r²SCAN gives CaTi(BO3)2 (R-3, #148) a volume of 10.4 Å³ per atom.

derived from AMSET without the carriers' screening of phonons (r2SCAN's bands fitted to HSE06's, with spin-orbit coupling), and from the phonons' Boltzmann equation (r2SCAN) predicts that MgHgTe2 (R3m, #160) has a peak figure of merit with holes at 600 K for the lattice scaled from 300 K of 0.398.

r²SCAN gives La3Re2O10 (C2/m, #12) (remark: the magnetic order is undecided) a net moment of 0.07 μB per atom.

r²SCAN predicts that the YMoC2(100) surface (Pnma, #62) has a surface energy of 2.12 J/m².

HSE06+D3 gives aluminum monotelluride (AlTe) (R-3m, #166) a calculated band gap of 1.26 eV.

G0W0@r2SCAN gives ScHfSn (P4/nmm, #129) a lifetime of electrons at 2 eV by G0W0 of 4.6 fs, an inelastic mean free path of electrons at 2 eV by G0W0 of 1.0 nm, an inelastic mean free path of electrons at 5 eV by G0W0 of 0.4 nm, a lifetime of holes at 2 eV by G0W0 of 4.8 fs and an inelastic mean free path of holes at 2 eV by G0W0 of 1.3 nm.

r2SCAN+rVV10, for the best-conducting or the mean polarisation gives Au2TeSe2 (C2/m, #12) an energy of the lowest plasmon for the best-conducting or the mean polarisation of 13.99 eV.

r2SCAN+rVV10 gives Cs2TlMgBr6 (Fm-3m, #225) a bulk modulus of 26 GPa.

HSE predicts that weberite-type La3TaO7 has a calculated band gap of 5.03 eV. In the lab, it shows a band gap of 4.6 eV (orthorhombic weberite).

Boltzmann equation in r2SCAN, with Sr's mass set to 137.3 predicts that CaFe2O4-type strontium yttrium oxide (temperature: 600, mass of: Sr, mass: 137.3) has a share of the lattice thermal conductivity that is tunnelling between modes at 600 K by the Boltzmann equation in r2SCAN, with one element's mass changed of 25.63 %, a share of the heat-carrying phonons' scattering that is by four-phonon collisions at 600 K by the Boltzmann equation in r2SCAN, with one element's mass changed of 16.4 %, a free path beyond which half of the heat is carried at 600 K by the Boltzmann equation in r2SCAN, with one element's mass changed of 6.4 nm, a lattice thermal conductivity along a at 600 K by the Boltzmann equation in r2SCAN, with one element's mass changed of 1.63 W/(m K), a lattice thermal conductivity along b at 600 K by the Boltzmann equation in r2SCAN, with one element's mass changed of 3.35 W/(m K) and a lattice thermal conductivity along c at 600 K by the Boltzmann equation in r2SCAN, with one element's mass changed of 1.44 W/(m K).

r²SCAN gives In4Se3 (Pnnm) a density of 5.77 g/cm³, an energy above competing phases of 18 meV/atom and a cohesive energy of 3.02 eV/atom.

perturbation theory (r2SCAN) predicts that Pb2Bi2Te4Se (P-3m1) has an electronic permittivity, as AMSET was given it of 21.9.